Simulation summary

| Formula | Space group | Theory | Mean atomic volume [Å3/atom] |
|---|---|---|---|
| Tl₃SbO₃ | R3m, rhombohedral | DFT-PBEsol | 20.5 |